DD-RSH-CAM, as a correction to r²SCAN+rVV10 run on TlBi5B10O24 (010) surface in Pc, #7 finished: DD-RSH-CAM ionization potential = 9.73 eV, DD-RSH-CAM electron affinity = 4.98 eV
DD-RSH-CAM, as a correction to r²SCAN+rVV10 run on Cs6Mg5As4S2 in Ibam, (100) surface finished: DD-RSH-CAM ionization potential = 2.29 eV, DD-RSH-CAM electron affinity = -0.59 eV
DD-RSH-CAM, as a correction to r²SCAN+rVV10 run on ZnGaIO6 (110) surface in P42nm, #102, against: GaN finished: DD-RSH-CAM ionization potential = 10.71 eV, DD-RSH-CAM electron affinity = 6.72 eV
DD-RSH-CAM, as a correction to r²SCAN+rVV10 run on Cs2MgS3 in P-1, (001) surface (remark: about 0.8 eV less on a face of like energy) finished: DD-RSH-CAM ionization potential = 4.92 eV, DD-RSH-CAM electron affinity = 0.23 eV
DD-RSH-CAM, as a correction to r²SCAN run on K2LaTh5O11N in P21/m, (001) surface finished: DD-RSH-CAM ionization potential = 1.95 eV, DD-RSH-CAM electron affinity = -3.02 eV
DD-RSH-CAM, as a correction to r²SCAN+rVV10 run on LuBiO4 in P4/nbm, (111) surface (remark: a learned potential puts a cut that couldn't be used 0.12 J/m² lower) finished: DD-RSH-CAM ionization potential = 8.72 eV, DD-RSH-CAM electron affinity = 5.48 eV